DFT results

formula, symmetry, theory, formation energy from the elements [eV/atom]
orthorhombic LiGaS2 (lithium gallium disulfide), "Amm2, #38", GGA-PBEsol, -0.95
NbTiO4, Pmn21, GGA-PBEsol, -2.91